Pt3Pd in Cmmm, on the lattice of Pt3Cu by hybrid DFT (HSE06) => calculated band-gap energy 0.00 eV
Ba5Te3SSe in Cm, No. 8, +3.6% shear strain between [001] and [010] by hybrid DFT (HSE06) => calculated band-gap energy 2.32 eV